Calculated properties

Crystal & Space group & System & Theory & Remark & Result \\
\hline
C$_{13}$H$_9$AuCl$_3$N & No. 2 & - & r2SCAN+rVV10 & - & V$_{zz}$ at the Au nucleus 12.3 ×10²¹ V/m²; gold electric field gradient (EFG) asymmetry parameter 0.60 \\
BaAgBiTe$_3$ & No. 11 & electrons in the conduction band & HSE06+SOC & - & Seebeck coefficient α for a doping density of 1e+21/cm³ at 600 K -19 uV/K \\
BaNbO2N & P4mm & holes & HSE06+SOC & - & Seebeck coefficient α for a doping density of 1e+18/cm³ at 600 K 843 uV/K; Seebeck coefficient α for a doping density of 1e+19/cm³ at 600 K 644 uV/K; Seebeck coefficient α for a doping density of 1e+20/cm³ at 600 K 447 uV/K; Seebeck coefficient α for a doping density of 1e+21/cm³ at 600 K 255 uV/K \\
sodium tetrafluoroantimonate(III) & No. 14 & - & r2SCAN+rVV10 and r2SCAN & - & polaron-renormalized electron effective mass 5.4 m₀ \\
Hf4AuSb & C2/m & 197Au Mössbauer spectrum & r²SCAN & - & Au quadrupole splitting -2.95 mm/s; V$_{zz}$ at the Au nucleus -24.5 ×10²¹ V/m²; gold electric field gradient (EFG) asymmetry parameter 0.93 \\
TaSe4Cl6 & P-1 & - & r2SCAN+rVV10 shifted to the HSE06 gap & - & calculated energy difference ΔE (absorption onset minus band gap) 0.11 eV; energy at which direct absorption first reaches 10 per micrometre 1.23 eV; linear absorption coefficient (direct transitions, 589 nm) 0.66 per μm; theoretical maximum power conversion efficiency of a 0.5 μm thick solar cell from direct absorption 23.1 % \\
SrYMg$_2$Ni$_8$ & No. 160 & - & r2SCAN+SOC & - & MCA constant -0.034 MJ/m³; MAE -0.0045 meV per magnetic atom \\
Mn$_2$WAl & No. 123 & - & r2SCAN+SOC & - & orbital moment of Mn for c-axis magnetisation 0.030 μB; m$_{orb}$(Mn) for M ∥ a 0.014 μB \\
trineptunium octoxide & No. 65 & - & r²SCAN & - & formation energy -3.15 eV/atom \\
Hf$_2$AgAu & No. 51 & - & r²SCAN & - & V$_{zz}$ at the Au nucleus -15.8 ×10²¹ V/m²; gold electric field gradient (EFG) asymmetry parameter 0.31; Au quadrupolar coupling constant C$_Q$ (absolute value) 209 MHz; frequency of the uppermost Au NQR line 106 MHz \\
Au$_3$PoO$_6$ & No. 12 & - & r2SCAN shifted to the HSE06 gap & - & 589 nm refractive index 1.40 \\
Ti3O3N2 & Cm & - & r2SCAN+SOC & - & undoped electrical conductivity over relaxation time at 900 K 6.3e-05 ×10¹⁸ per Ω m s \\
Ni8GaB2 & C2/m & - & r²SCAN & - & shear modulus μ 57.1 GPa; Young's modulus E 158 GPa; Poisson's ratio 0.38; universal anisotropy index A^U 4.4 \\
KCrVCl$_6$ & No. 163 & - & r2SCAN+SOC & - & MCA constant -0.016 MJ/m³; MAE -0.012 meV per magnetic atom \\
Tl$_2$Hg$_2$Se$_2$S & No. 2 & - & r2SCAN+rVV10 & - & V$_{zz}$ at the Hg nucleus 27.7 ×10²¹ V/m²; mercury electric field gradient (EFG) asymmetry parameter 0.52; Hg quadrupolar coupling constant C$_Q$ (absolute value) 259 MHz; frequency of the uppermost Hg NQR line 135 MHz \\
SmCu3Fe4O12 & Im-3 & at 300 K & r2SCAN+U & - & polycrystalline lattice thermal conductivity (100 nm grain size) 4.4 W/mK; ρc_v 3.15 MJ/(m³ K); heat-capacity-weighted anharmonic linewidth-to-frequency ratio in percent 1.8; cubic anharmonic force as a percentage of the harmonic force at classical thermal displacements 14 \\
RbTmO$_2$ & No. 166 & Tm self-interstitial ($\mathrm{Tm_{i}}$), optimal growth conditions for forming the defect & r2SCAN with HSE06 band edges & further charges may be stable & energy of formation for net charge +3 with the electron chemical potential at the VBM -2.74 eV; energy of formation for net charge +2 with the electron chemical potential at the VBM 1.42 eV \\
Sr5IrAu & C2/c & - & r²SCAN & - & Au quadrupolar coupling constant C$_Q$ (absolute value) 95.9 MHz; frequency of the uppermost Au NQR line 50.9 MHz \\
RbNaBiF$_6$ & No. 163 & - & r²SCAN & - & minimum bismuth–fluorine bond distance d$_{min}$ 2.14 Å; minimum sodium–fluorine bond distance d$_{min}$ 2.31 Å; minimum rubidium–fluorine bond distance d$_{min}$ 2.84 Å \\
C$_{17}$H$_{15}$N$_3$O$_4$S & No. 2 & F-for-O substitution ($\mathrm{F_{O}}$), 2i site at (0.48, 0.56, 0.74) & r2SCAN+rVV10 with HSE06 band edges & - & zero-phonon line energy E$_{ZPL}$ for capture of an electron by the defect with charge +1 2.43 eV; lattice reorganization energy λ (e⁻ capture, initial q = +1) 0.34 eV; avg. phonon energy (e⁻ capture at q = +1) 106 meV; free-to-bound emission peak (radiative electron capture, initial q = +1) 2.09 eV; free-to-bound emission linewidth at 300 K (electron capture in charge state +1) 0.46 eV \\
AuSe$_3$ & No. 62 & - & r2SCAN+rVV10 & - & V$_{zz}$ at the Au nucleus 27.7 ×10²¹ V/m²; gold electric field gradient (EFG) asymmetry parameter 0.24; Au quadrupolar coupling constant C$_Q$ (absolute value) 367 MHz; frequency of the uppermost Au NQR line 185 MHz \\
CeH2CP2O6 & C2/m & at 600 K & r2SCAN+U & - & phonon thermal conductivity in the a direction inside one 100 nm grain 1.7 W/mK \\
Ni$_{4}$TbP$_{2}$ & P4$_{2}$/mnm & - & r²SCAN & - & hyperbolic window width 0.00 eV \\
Te-Sb-Ge-Se glass (29 at.% Sb, 26 at.% Ge and 5 at.% Se, balance Te) & - & - & r2SCAN with HSE06's shift & a learned potential made the glass; this method failed a lab check: Tauc gap, between like materials & calculated Tauc gap energy E$_T$ 0.459 eV \\